Simulation summary

compound; case; method; remark; IP [eV]
ordered AlTe0.5Se0.5; 2D form, +2% biaxial strain in its plane; DFT-LDA; -; 5.6
I4NbS2Se2Ta; 2D form, +0.75% uniaxial strain in its plane, at right angles to a shortest lattice vector; HSE06@PBE; -; 5.4
calcium tin oxide (CaSn3O4); 2D form, +2% biaxial strain in its plane; r2SCAN meta-GGA; doubtful; 5.3
ScSbSeTe2; sheet; DFT-LDA; doubtful; 5.8
SeSnTe; 2D form; r2SCAN meta-GGA; doubtful; 5.3
antimony oxysulfide; 2D form, +4.8% uniaxial strain in its plane, at right angles to a shortest lattice vector, other dimensions held; r2SCAN meta-GGA; -; 5.6
TiSn3S7Se; sheet; AM05; -; 6.4
PbO; sheet, +0.5% biaxial strain in its plane; HSE06@PBE; -; 5.7
Sn3S4Se2; sheet; GGA-PBEsol; doubtful; 6.1
tungsten telluride; 2D form; RPBE; -; 4.6
LiBiCl4; sheet; RPBE+D3; -; 7.3
cobalt(II) chloride; 2D form, +2.4% biaxial strain in its plane; GGA-PBE; -; 6.4
molybdenum disulphide; 2D form; SCAN; -; 6.2
HfSSe; 2D form, +1.6% uniaxial strain along a shortest lattice vector; HSE06@PBE; -; 6.1
indium(I) iodide; 2D form, -0.8% biaxial strain in its plane; GGA-PBEsol; -; 4.7
MoSSe; 2D form, +3% biaxial strain in its plane; LAK; doubtful; 5.5
Bi2Se2SnTe2; 2D form; DFT-LDA; doubtful; 4.9
Sb2SnTe4; 2D form, +3% uniaxial strain in its plane, at right angles to a shortest lattice vector; DFT-LDA; -; 5.1
Sb2Se2Te; 2D form; r2SCAN meta-GGA; doubtful; 5.2
AgClO4Pb4; 2D form, +0.5% biaxial strain in its plane; GGA-PBE; -; 5.7
GaSbSeTe2; 2D form, on the lattice of InSbSeTe2; r2SCAN meta-GGA; doubtful; 5.1
thallium gallium diselenide; 2D form; GGA-PBEsol; doubtful; 5.2
Bi5SbSeTe8; sheet, -2% biaxial strain in its plane; GGA-PBEsol; -; 5.1
ordered Zr0.5Ti0.5Se2; 2D form, +1% biaxial strain in its plane; RPBE; -; 5.4